Computed values

compound & space group & case & method & remark & result \\
\hline
orthorhombic manganese silicon nitride & Pna2$_{1}$ & ferromagnetic configuration & mBJ & - & largest spin moment on one atom 4.349 μB \\
orthorhombic BC$_{2}$P & P222$_{1}$ & - & DFT-PBE & - & lattice constant a 4.056 Å; lattice constant b 4.079 Å; lattice constant c 4.035 Å; density 3.273 g/cm³; mean distance to the nearest neighbour 1.711 Å; shortest distance from C to its first shell of neighbours 1.659 Å \\
Co4B3 & C2/c & - & PET-OMat-S (machine-learned potential) & without LO-TO splitting & highest zone-center phonon 721 cm⁻¹ \\
trigonal Cs$_{2}$I$_{9}$Pb$_{3}$Tl & P-3m1 & - & DFT-PBE & - & hole mass (harmonic mean over directions) 0.168 m_e \\